- orthorhombic Sr5La2Pd17 (space group Cmm2): DFT-r2SCAN magnetic moment per atom 0.00 μ_B/atom
- ZrNiH3 (space group Cmcm): DFT-r2SCAN magnetic moment per atom 0.00 μ_B/atom
- hexagonal Zr5Ge4 (space group P63/mcm): DFT-r2SCAN magnetic moment per atom 0.00 μ_B/atom
- trigonal Zr5PbB8Bi (space group P3m1): r²SCAN+rVV10 magnetic moment per atom 0.00 μ_B/atom
- cubic TiTaVO7 (space group P213): DFT-r2SCAN magnetic moment per atom 0.00 μ_B/atom
- cubic LuIn3 (space group Pm-3m): DFT-r2SCAN magnetic moment per atom 0.00 μ_B/atom
- monoclinic Mo5Re (space group P21/m): DFT-r2SCAN magnetic moment per atom 0.00 μ_B/atom
- t-hafnium(IV) oxide: DFT-r2SCAN magnetic moment per atom 0.00 μ_B/atom